Simulation summary

HSE06@PBE run on Cd3HgZn2S6 (Cm) finished: calculated smallest direct gap = 1.882 eV
PBE+D3(BJ) run on trigonal calcium zinc arsenide CaZn2As2 (P-3m1) finished: calculated smallest direct gap = 0.513 eV
DFT (PBEsol) run on monoclinic ordered Sn0.5Si0.5O2 (P2_1/c), -1.2% equibiaxial strain in (001) finished: calculated smallest direct gap = 2.208 eV
HSE06@PBE run on rhombohedral CdGeMgO6W (R3) finished: calculated smallest direct gap = 2.972 eV
DFT (LDA) run on AgInSeS (I212121), on the lattice of AgGaSeS finished: calculated smallest direct gap = 0.165 eV
SCAN run on tetragonal CCa4I4 (I4/mmm) finished: calculated smallest direct gap = 0.376 eV
GW (G₀W₀@LDA) run on K3Cl2Br (P-6m2), on the lattice of Rb3Cl2Br finished: calculated smallest direct gap = 6.699 eV
GW (G₀W₀@PBE) run on Al3P2As (P3m1), +1.12% shear strain between [11-20] and [1-100] finished: calculated smallest direct gap = 3.218 eV